Simulation summary

1. InGaZnO4 (amorphous), O atom (bonded to 2 In, 1 Ga and 1 Zn at 1.86 to 2.29 Å), undefected host, quenched structure no. 1: HSE06 on r2SCAN geometries (remark: such values missed their lab check; a learned potential made the glass) ¹⁷O quadrupolar coupling constant C_Q -2.27 MHz